Computed values

(001) Fe4Pt5Zn surface [P4/mmm, no. 123] by r2SCAN => meta-GGA (r2SCAN) adsorption energy for *O 0.57 eV, meta-GGA (r2SCAN) adsorption energy for *N 1.59 eV, r2SCAN adsorption energy of N relative to that of O 1.025 eV